Simulation summary

LDA run on AlN, +2% uniaxial strain along [11-20], other dimensions held finished: lowest Γ-point phonon frequency excluding acoustic modes (imaginary reported as negative) = 238.4 cm⁻¹
PBE+D3 run on Al5NP4 [Imm2, #44], -0.8% uniaxial strain along [010] finished: volume = 18.2 Å³/atom
r2SCAN run on La2ScInO6 [Fm-3m, #225] (remark: doubtful) finished: harmonic average of the effective mass of holes over crystal directions = 0.812 m0
rev-vdW-DF2 run on Ga2AsBr [R3m], +1% biaxial strain in the (0001) plane finished: volume = 28.6 Å³/atom